Simulation summary

Task: estimate the PBEsol+DMFT result for CsTlPdSe₂ (space group #44).
Answer: largest lasting moment of a d shell in the paramagnet 0.015 μB and largest instantaneous moment of a d shell 0.799 μB

Q: What does r2SCAN-L give for Nb₂B₃ (space group #63) (remark: doubtful: it includes the strain energy of another functional's geometry)?
A: The formation energy is -0.75 eV per atom.

Q: What does rMS-RPBEl give for CaIrPtSiGe (space group #25) (superlattice with a 1 + 1 repeat) (remark: doubtful: it includes the strain energy of another functional's geometry)?
A: The formation energy is -0.83 eV per atom.

Q: What does DD-RSH-CAM give for CsRbBr2Cl4 (space group P-3m1) (3 + 3 superlattice)?
A: The calculated band gap is 5.43 eV.

Q: What does r2SCAN give for K2Ga2O2TeS (space group Pmm2) (3 + 3 superlattice) (remark: doubtful: the k-mesh, or the interpolation on it, may be too coarse)?
A: The density of states within about 0.4 eV of the Fermi level is 0.146 states/eV per atom.

Q: What does vdW-DF-cx give for HfBi₂ (space group #129)?
A: The density of states within about 0.4 eV of the Fermi level is 0.396 states/eV per atom.

Task: estimate the PBEsol+D3(BJ) result for a freestanding sheet of Ga₂TeSe (bilayer, one layer rotated by 180°, Se at the hollow site).
Answer: binding energy of the two layers 0.490 J/m²

Task: estimate the r2SCAN+rVV10 result for NbMoNi₆ (space group #164) (superlattice with a 2 + 2 repeat).
Answer: density of states within about 0.4 eV of the Fermi level 0.754 states/eV per atom